{"formula": "Cr2ReO6", "sg": "P42/mnm", "case": "at 300 K", "xc": "r2SCAN+U", "force from third-order IFCs as % of that from second-order IFCs at classical thermal displacements": 13, "four-phonon scattering as a percentage of all scattering of heat-carrying phonons": 2, "coherence contribution to lattice thermal conductivity in percent": 1}
{"formula": "Al2CrS4", "sg": "I-4", "case": "T = 600 K", "xc": "r2SCAN", "force from third-order IFCs as % of that from second-order IFCs at classical thermal displacements": 26, "four-phonon scattering as a percentage of all scattering of heat-carrying phonons": 16, "coherence contribution to lattice thermal conductivity in percent": 6}
{"formula": "LaO6PdSb", "sg": "P312", "case": "T = 300 K", "xc": "r2SCAN", "force from third-order IFCs as % of that from second-order IFCs at classical thermal displacements": 14, "four-phonon scattering as a percentage of all scattering of heat-carrying phonons": 4, "coherence contribution to lattice thermal conductivity in percent": 2}
{"formula": "Ga4SnO8", "sg": "C2/m", "case": "at 300 K", "xc": "r2SCAN", "force from third-order IFCs as % of that from second-order IFCs at classical thermal displacements": 14, "four-phonon scattering as a percentage of all scattering of heat-carrying phonons": 5, "coherence contribution to lattice thermal conductivity in percent": 2}
{"formula": "SiTa3", "sg": "P4_2/n", "case": "T = 600 K", "xc": "r2SCAN", "force from third-order IFCs as % of that from second-order IFCs at classical thermal displacements": 15, "four-phonon scattering as a percentage of all scattering of heat-carrying phonons": 10, "coherence contribution to lattice thermal conductivity in percent": 3}
{"formula": "AsMg2N3", "sg": "Cmc2_1", "case": "T = 600 K", "xc": "r2SCAN", "force from third-order IFCs as % of that from second-order IFCs at classical thermal displacements": 20, "four-phonon scattering as a percentage of all scattering of heat-carrying phonons": 5, "coherence contribution to lattice thermal conductivity in percent": 3}
{"formula": "P2S8SrTh", "sg": "P4_2/mbc", "case": "T = 300 K", "xc": "r2SCAN+rVV10", "force from third-order IFCs as % of that from second-order IFCs at classical thermal displacements": 16, "four-phonon scattering as a percentage of all scattering of heat-carrying phonons": 7, "coherence contribution to lattice thermal conductivity in percent": 7}
{"formula": "rock-salt CNb", "sg": "Fm-3m", "case": "T = 300 K", "xc": "r2SCAN", "force from third-order IFCs as % of that from second-order IFCs at classical thermal displacements": 12, "four-phonon scattering as a percentage of all scattering of heat-carrying phonons": 56, "coherence contribution to lattice thermal conductivity in percent": 0.00}
{"formula": "Ba3OSb2", "sg": "Pbam", "case": "T = 300 K", "xc": "r2SCAN+rVV10", "force from third-order IFCs as % of that from second-order IFCs at classical thermal displacements": 22, "four-phonon scattering as a percentage of all scattering of heat-carrying phonons": 7, "coherence contribution to lattice thermal conductivity in percent": 13}
{"formula": "YZnF5", "sg": "C2/c", "case": "at 300 K", "xc": "r2SCAN", "force from third-order IFCs as % of that from second-order IFCs at classical thermal displacements": 21, "four-phonon scattering as a percentage of all scattering of heat-carrying phonons": 26, "coherence contribution to lattice thermal conductivity in percent": 28}
{"formula": "CaS5Sr4", "sg": "I4/mmm", "case": "T = 600 K", "xc": "r2SCAN+rVV10", "force from third-order IFCs as % of that from second-order IFCs at classical thermal displacements": 24, "four-phonon scattering as a percentage of all scattering of heat-carrying phonons": 14, "coherence contribution to lattice thermal conductivity in percent": 6}
{"formula": "Al2Se3", "sg": "Cc", "case": "T = 600 K", "xc": "r2SCAN+rVV10", "force from third-order IFCs as % of that from second-order IFCs at classical thermal displacements": 24, "four-phonon scattering as a percentage of all scattering of heat-carrying phonons": 15, "coherence contribution to lattice thermal conductivity in percent": 5}